Calculated properties

Task: estimate the r²SCAN+rVV10 result for Ti-doped monoclinic ZrO2 (P21/c) with 6.25% of cation sites substituted (Zr30Ti2O64 SQS supercell, one configuration, matched to the polar phase's (001) plane at +2% biaxial strain, own lowest-energy orientation).
Answer: monoclinic angle β 99.5 degrees, volume per cation 34.94 Å³ and σ_in-plane, mean (+ tensile, − compressive) 0.1 GPa

Task: estimate the HSE06//r²SCAN+rVV10 result for the removal of one surface atom as SiF4(g) on monolayer H-terminated Si(110) (one H per top Si atom) after adsorbing 3.2 HF molecules per nm² (in-plane supercell area: 1.25 nm2) (remark: not checked against measurements; a rebuilt layer, which a real surface needn't reach; an upper bound).
Answer: removal energy at the easiest site found, with any ligands taken from the surface 0.92 eV

Task: estimate the DFT (r2SCAN) result for Zn_In in wurtzite InN.
Answer: Bader charge of the Zn atom in charge state 0 1.14 e and Bader charge of the Zn atom in charge state -1 1.12 e

Task: estimate the ωB97M-V//ωB97X-D3(BJ) result for gaseous SiH(NEt2) (name: (diethylamido)hydridosilicon) (remark: more diffuse functions might bind the anion more).
Answer: silicon 3p content of the orbital containing the added electron in the relaxed negative ion 81 %, nitrogen 2p content of the orbital containing the added electron in the relaxed negative ion 10 %, weight of the relaxed anion's excess-electron orbital outside the span of the occupied free-atom shells 7 % and RMS radius of the excess-electron orbital in the relaxed anion 2.5 angstrom

Task: estimate the PBEsol on r²SCAN geometries result for Ti_W in W [Im-3m, #229] (remark: not checked against measurements).
Answer: heat of solution of Ti from bulk titanium -0.87 eV

Task: estimate the hybrid DFT (HSE06) result for an added F atom (bonded to 1 Si at 1.57 Å; 0.7 Å into the amorphous SiO2 from the interface) at a Si dangling bond (backed by three C) with added F (charge +2; at the interface) in a stack of SiO2/4H-SiC(11-20) (remark: one small model of the interface; includes a wider rearrangement of the stack).
Answer: IAO atomic charge of fluorine in the electronic ground state -0.50 e

Task: estimate the HSE06 on r²SCAN geometries result for a Ga atom (neighbours O at 1.81, 1.85, 1.85 and 1.87 Å; nearest metal Ga at 3.03 Å; 4.96 Å from the defect) at an O vacancy holding one H (charge 0; as H on metal; the missing O was bonded to 1 In and 3 Ga; nearest metals Ga at 1.9 Å, Ga at 2.1 Å, In at 2.3 Å, Ga at 2.3 Å and In at 3.5 Å) in amorphous In-Ga-O with In:Ga = 1:5 (remark: a learned potential made the glass; it may ionize in a larger cell; this form is never the stable one in HSE06).
Answer: s contribution to the local spin moment in the PAW sphere 0.006 electrons, p component of the local spin magnetization in the PAW sphere 0.006 electrons and l = 2 spin population in the atom's PAW augmentation sphere 0.001 electrons

Q: What does RPBE//r²SCAN+rVV10 give for the reaction O(surface) + Br2(g) → 2 Br(surface) + 1/2 O2(g) on (111)-oriented bixbyite In2O3 with 1.7 oxygen atoms per nm² of its clean surface exchanged for bromine at 2 Br per O (in-plane supercell area: 1.78 nm2) (remark: not checked against measurements)?
A: The coverage-averaged reaction energy, 0 → this coverage is -0.88 eV.

Q: What does PBEsol at r²SCAN's lattice give for the (H_i + N_O) complex in wurtzite ZnO (charge 0, Cs symmetry, local vibrational mode: the 3rd highest of 3, a bend or wag of H across its bond to N)?
A: The harmonic vibrational wavenumber is 730 cm-1.

Task: estimate the HISS result for the (V_O + Sn_Hf) complex in baddeleyite-type HfO2 (O site with Hf coordination number 3 and average bond distance 2.08 Å, supercell moment 1 μB for charge -1, 0 μB for charge -2).
Answer: generalized coordinate change ΔQ, charge states -1/-2 2.16 amu^½ Å and maximum atomic displacement between charge states -1 and -2 0.15 angstrom

Task: estimate the DFT (r2SCAN) result for the N-P pair (interstitial N and P on Cu's site) in Cu [Fm-3m, #225] (108-site supercell, pair separation 3.34 Å, 3 common host neighbors, N coordinated by 6 Cu).
Answer: off-centre shift of phosphorus relative to its lattice site 0.21 angstrom

Q: What does rev-vdW-DF2 give for bond scission in CNH2* yielding CNH* + H* on Si-terminated TiSi(210) (axes chosen so that b < c < a) (remark: not checked against measurements)?
A: The ΔE_rxn (species adsorbed separately) is 0.25 eV.

Task: estimate the RPBE//rev-vdW-DF2 result for the conversion of adsorbed CH3OH and adsorbed bromine into adsorbed CH3O and adsorbed HBr on Mo(321).
Answer: activation energy E_a (reference: reactants adsorbed separately) 1.28 eV

Q: What does RPBE on r²SCAN+rVV10 geometries give for a shorted capacitor of polar (Pca21) Hf0.5Zr0.5O2 (111) between Ru(0001) electrodes (6 cation planes thick, ordered alloy, hcp Ru strained to fit the film, abrupt single-domain model, polarization counted from cubic fluorite, with Y in place of all the outermost cations and 1/2 O removed for each outermost cation at its top interface, at the top electrode) (remark: the same calculation in r2SCAN+rVV10 missed its lab check; includes any change in the interface's bonding)?
A: The change in electron Schottky barrier height on polarization reversal (P away from minus toward the electrode) is 0.44 eV.

Task: estimate the LAK on r²SCAN geometries result for an In atom (bonded to 5 O at 2.05 to 2.25 Å) in amorphous InGaZnO_x (In/Ga/Zn molar ratio 2/2/1) (defect-free quenched configuration #6) (remark: such values missed their lab check, which had only other elements; a learned potential made the glass).
Answer: ¹¹⁵In NQCC (C_Q) 394 MHz

Q: What does B3LYP-D4/C-PCM give for the aqueous cleavage of the Sn-O bond of Sn(OH)3-OSn(OH)2CH3 (a cluster model of a tin-oxo resist) by acid hydrolysis with H3O⁺ (explicit solvation by 3 extra waters, 1 molar etchant, hydrolytic mechanism) (remark: this method missed its lab check; the metal has fewer neighbors than in many solids, so may react far more easily than its film; the metal may hold too few waters; ωB97M-V's barriers on metals are below measured ones; forms with a further bridge, which can be much lower, were left out)?
A: The Gibbs free energy increase at 25 °C between the two points that define the ωB97M-V barrier is 49.4 kJ/mol.